First-principles data

## a-Ga-Zn-O (cation ratio Ga:Zn = 2:1), O atom (neighbours Ga at 1.84 Å (which has 4 O), Ga at 1.86 Å (4 O), Ga at 2.03 Å (5 O); 2.8 Å from the defect) at interstitial H (charge -1; as H on metal; nearest metals Ga at 1.6 Å, Zn at 1.8 Å, Ga at 2.9 Å, Ga at 3.2 Å and Zn at 3.2 Å)
HSE06 on r2SCAN geometries results
remark: such values missed their lab check; a learned potential made the glass; usually not the lowest form at this charge; includes a lasting rearrangement of the glass
nuclear quadrupole coupling constant C_Q of ¹⁷O: 4.95 MHz
EFG asymmetry parameter η: 0.81

## interstitial Cr inside the layer in free-standing monolayer 2H-MoTe2
rev-vdW-DF2 results
remark: its spin or shape changed in this method; such values missed their lab check
charge-state transition level (+1/0) referenced to the VBM: 0.41 eV
charge-state transition level (+1/0) under the CBM: 0.70 eV
(+1/0) transition level referenced to vacuum: -4.67 eV
charge-state transition level (0/-1) referenced to the VBM: 1.07 eV
charge-state transition level (0/-1) under the CBM: 0.04 eV
(0/-1) transition level referenced to vacuum: -4.01 eV

## wurtzite AlN doped with 8.33% B on the cation sites, with the dopants aligned in continuous columns along the c axis, single-domain configuration, supercell of Al44B4N48, σij = 0 for all components
DFT-PBEsol results
remark: the same calculation in r2SCAN+rVV10 missed its lab check
d33: 5.9 pm/V
d31: -2.4 pm/V
d15: -2.4 pm/V
d33,f (clamped film, along c): 4.41 pm/V

## dissociation of BOC(CH3)(CHC(CH3)(O))* into acac* and B* on Ir(211), acac: acetylacetonate
rev-vdW-DF2 results
remark: this method missed its lab check
forward activation barrier from the adsorbed reactant: 1.14 eV

## fluorinated m-HfO2(-111) slab with F coverage of 18.3 nm⁻², one impact of a neutral 25 eV Ar atom, incident along the normal, aimed at a point 0.1 Å from the highest Hf atom, on a line that passes 0.54 Å from F 1.8 Å above the top and 0.10 Å from Hf at the top, slab at 0 K, depths below the host's highest atom, negative above it
r2SCAN molecular dynamics results
remark: one trajectory, not a mean
PE gain (t = 43.4 fs): 8.81 eV
PE gain (t = 61.1 fs): 13.34 eV
PE gain (t = 99.3 fs): 12.56 eV
PE gain (t = 117.3 fs): 11.81 eV
PE gain (t = 132.3 fs): 11.90 eV
PE gain (t = 162.3 fs): 11.46 eV

## second intermediate in the aqueous cleavage of the Ge-O bond of Ge(OH)2F-OGe(OH)3 (a cluster model of GeO2) by water, 3 further explicit waters, in pure water, associative path; at this point: adduct
B3LYP-D4/C-PCM results
interatomic distance r(Ge-O) for the bond to the departing group: 1.802 Å

## oxygen vacancy with incorporated chlorine near the interface between amorphous HfO2 and the amorphous In2O3 beneath it, in the amorphous HfO2, 1.0 Å away from interface 1
DFT (r2SCAN) results
remark: one site in one model; a lower structure may be missing; includes a wider rearrangement of the stack; not checked against measurements
energy required to remove the Cl atom to a free atom, with the Fermi level at the VBM of amorphous In2O3: 1.89 eV

## O interstitial in 10:1:1 (In:Ga:Zn) amorphous In-Ga-Zn oxide, site that forms a peroxide in charge state 0, with O–In bond lengths of 2.18 and 2.26 Å for one O and 2.16 and 2.22 Å for the other, EF at the CBM, referenced to ½O2
HISS results
remark: a learned potential made the glass; not checked against measurements, and a related check on crystals missed; one site in one model
ΔEf (charge 0): 0.99 eV
ΔEf (charge -2): -0.75 eV

## gaseous Sc(vinyl)Cl2, name: dichloro(vinyl)scandium
binary-encounter-Bethe (BEB) theory on Hartree-Fock orbitals with an ωB97M-V threshold results
remark: not checked against measurements; Hartree-Fock's electronic state may differ from DFT's
electron-impact TICS at 12 eV: 0.275 Å²
electron-impact TICS at 15 eV: 2.15 Å²
electron-impact TICS at 20 eV: 5.55 Å²
electron-impact TICS at 30 eV: 9.97 Å²
electron-impact TICS at 50 eV: 13.4 Å²
electron-impact TICS at 70 eV: 14.1 Å²

## the gas-phase dissociation tBu-dad → (CH3)3CNCH + (CH3)3CNCH, parent molecule: 1,4-di-tert-butyl-1,4-diazabutadiene
r2SCAN-D4//ωB97X-D3(BJ) results
remark: not checked against measurements
bond dissociation energy at 0 K: 3.60 eV

## gas-phase reaction Se(SiMe3)2 → Se(SiMe3) + SiMe3
ωB97M(2)//PBE0-D3(BJ) results
bond dissociation enthalpy (BDE) at 298 K: 352.9 kJ mol⁻¹

## pair of neutral C and Re atoms in vacuum, ΔE = E_pair − ΣE_atom, lowest electronic state identified
scalar-relativistic MP2 results
remark: not checked against measurements
E_int at R = 0.2 Å: 7126.7 eV
E_int at R = 0.25 Å: 4349.1 eV
E_int at R = 0.3 Å: 2837.4 eV
E_int at R = 0.35 Å: 1913.3 eV
E_int at R = 0.4 Å: 1321.7 eV
E_int at R = 0.45 Å: 937.4 eV

## amorphous In-Ga-Zn oxide (In:Ga:Zn = 1:1:4), O atom (bonded to 1 Ga and 3 Zn; 2.73 Å from the defect) at interstitial H (charge -1; as H on metal; nearest metals Zn at 1.7 Å, In at 1.8 Å, Zn at 2.6 Å, Ga at 3.2 Å and Zn at 3.2 Å)
DFT (r2SCAN) results
remark: not checked against measurements; a learned potential made the glass; usually not the lowest form at this charge; without the cell's charged background, about 0.2 eV higher per unit of positive charge; with the core hole its sign may differ
O 1s binding energy shift without final-state effects, relative to the O average in the defect-free film: 0.30 eV
O 1s binding energy shift without final-state effects, relative to the same atom in the absence of the defect: 0.11 eV

## amorphous Ga2O3, Ga atom (bonded to 5 O; 3.62 Å from the defect) at interstitial H (charge -1; as H on metal; nearest metals Ga at 1.6 Å, Ga at 2.8 Å, Ga at 2.9 Å, Ga at 3.0 Å and Ga at 3.2 Å)
DFT (r2SCAN) results
remark: not checked against measurements; a learned potential made the glass; usually not the lowest form at this charge; without the cell's charged background, about 0.2 eV higher per unit of positive charge; with the core hole its sign may differ
Ga 1s binding energy shift without final-state effects, relative to the Ga average in the defect-free film: -0.42 eV
Ga 1s binding energy shift without final-state effects, relative to the same atom in the absence of the defect: -0.22 eV

## pair of neutral P and As atoms in vacuum, classical trajectories on the repulsive branch of the lowest potential curve found, at the stated c.m. energy
scalar-relativistic CCSD(T) results
remark: not checked against measurements
momentum-transfer cross section at 100 eV: 3.42 Å²
momentum-transfer cross section at 300 eV: 1.97 Å²
momentum-transfer cross section at 1000 eV: 1.00 Å²
momentum-transfer cross section at 3000 eV: 0.468 Å²

## reaction Ta(CH3)3Cl2(g) + 2 SiCl4(g) + 13/2 H2(g) → TaSi2(s) + 3 CH4(g) + 10 HCl(g)
RPBE//rev-vdW-DF2 results
remark: this method missed its lab check, putting depositions too far uphill
reaction energy (electronic): 3.09 eV
ΔG_rxn (200 °C, each gas at 1 bar): 1.01 eV
ΔG_rxn (300 °C, each gas at 1 bar): 0.52 eV
ΔG_rxn (400 °C, each gas at 1 bar): 0.05 eV